Q: What does vdW-DF-cx give for RbK3Na2As2 in P3m1?
A: The formation energy is -0.46 eV/atom.

Q: What does SevenNet-l3i5 (machine-learned potential) give for Ba2S3 in Cmc21?
A: The formation energy is -1.63 eV/atom.

Task: estimate the r2SCAN result for YRuGa5 in P4/mmm.
Answer: formation energy -0.52 eV/atom

Q: What does r2SCAN give for CsLuTe2 in R-3m?
A: The formation energy is -1.58 eV/atom.

Task: estimate the RPA@r²SCAN result for NaLiBe2Sb2 in P-3m1 (remark: doubtful: it includes the strain energy of another functional's geometry).
Answer: formation energy -0.31 eV/atom

Q: What does HSE06 give for Cd2Y in Fd-3m (remark: doubtful: it includes the strain energy of another functional's geometry)?
A: The formation energy is -0.34 eV/atom.

Task: estimate the LDA result for Nb8Pd in I4/mmm (remark: doubtful: it includes the strain energy of another functional's geometry).
Answer: formation energy -0.07 eV/atom

Task: estimate the HSE06 result for Zr3AgAu5Al3 in Imm2.
Answer: formation energy -0.53 eV/atom

Task: estimate the HSE06 result for ScCd3AlO6 in R3m (remark: doubtful: it includes the strain energy of another functional's geometry).
Answer: formation energy -2.04 eV/atom

Q: What does PET-OMat-S (machine-learned potential) give for HfZrSSe2Te in P1 (remark: doubtful: it includes the strain energy of another functional's geometry)?
A: The formation energy is -1.27 eV/atom.

Q: What does r2SCAN give for Mg2Sn2GeO8 in C2?
A: The formation energy is -2.13 eV/atom.

Task: estimate the LDA result for Y2GeBrCl in C2/m (remark: doubtful: it includes the strain energy of another functional's geometry).
Answer: formation energy -1.74 eV/atom

Q: What does MACE-MPA-0 (machine-learned potential) give for LiBaSH in P4/nmm?
A: The formation energy is -1.13 eV/atom.

Q: What does AM05 give for CsAgSnCl6 in P312 (remark: doubtful: it includes the strain energy of another functional's geometry)?
A: The formation energy is -1.07 eV/atom.

Q: What does MS0 give for MgPd2 in Fd-3m?
A: The formation energy is -0.47 eV/atom.

Q: What does r2SCAN give for TaNbCN in R3m?
A: The formation energy is -0.96 eV/atom.